Computed values

[r²SCAN] Sn3AlIn2Au4 (P3m1, trigonal): imaginary dielectric function ε_2 (interband only) at 0.5 eV = 113, imaginary dielectric function ε_2 (interband only) at 0.75 eV = 55, imaginary dielectric function ε_2 (interband only) at 1 eV = 44, imaginary dielectric function ε_2 (interband only) at 1.25 eV = 46, imaginary dielectric function ε_2 (interband only) at 1.5 eV = 40, imaginary dielectric function ε_2 (interband only) at 2 eV = 27
[r2SCAN shifted to the HSE06 gap] Sr2MgB2O6 (C2/m, monoclinic): principal refractive index at 589 nm (axis inclined 12° to c) = 1.68, refractive index along the b axis at 589 nm = 1.74, RI at 589 nm (vibration direction 17° from a) = 1.76
[r²SCAN] HfPtGa2 (Cmcm): volume = 16.6 A^3/atom
[r2SCAN+rVV10] CdPbGe2Cl8 (P-1, triclinic): computed band gap = 3.27 eV
[r²SCAN] Pt2La7Ge2 (Imm2, orthorhombic): average Bader charge of La = 1.13 e, average Bader charge of Pt = -2.03 e, average Bader charge of Ge = -1.91 e
[r²SCAN] Au2Mg4Sr (P42/mnm, tetragonal): spectral width of the hyperbolic regime = 0.00 eV, avg. Im ε_inter for λ from 800 to 2500 nm = 51
[r2SCAN+rVV10] C17H19ClN2O (P-1): minimum carbon–chlorine bond distance d_min = 1.74 Å
[r²SCAN] Zr4Ag (I4/mmm) (remark: metallic, and in good metals electrons carry most of the heat): κ_e (Wiedemann–Franz, 300 K) = 12 W m-1 K-1, ratio of bulk to shear moduli (K/G) = 2.43, speed of sound (longitudinal) = 4.61 km/s, transverse wave speed c_T = 2.38 km/s, mean sound velocity v_m = 2.66 km/s, Debye temperature = 283 K, minimum lattice thermal conductivity κ_min = 0.66 W m-1 K-1